alpha-SnO in P4/nmm; rVV10; single-crystal elastic constant C44 23.56 GPa; Hill-averaged Poisson ratio 0.262